Compound, Symmetry, Theory, Result
monoclinic ordered FeAs0.5P0.5, P21/m, PBEsol, modulus of rigidity (G) 121 GPa; tensile modulus 303 GPa
orthorhombic Pd3H2, Immm, r2SCAN, net magnetization 0.0 Bohr magnetons per atom
monoclinic Pt3CTe, Pc, r²SCAN+rVV10, atomic volume 18 Å³ per atom
Ti2GeO6, P321, r²SCAN+rVV10, E_f -2.9 eV/atom
cubic magnesium selenide, F-43m, a fit to the RPA's screening (on r²SCAN's bands), inverse screening length 1.04 Å⁻¹
monoclinic NiAs2S4, P21/c, r²SCAN+rVV10, density 3.87 g cm⁻³; decomposition energy ΔE_d (compound minus competing phases) 68 meV per atom; cohesive energy (E_coh) 3.56 eV/atom
MnOs2O6, Pbcn, r²SCAN+U, K_0 157 GPa
orthorhombic CsHgBi(010), Cmcm, r2SCAN, γ_surf 0.2 J/m²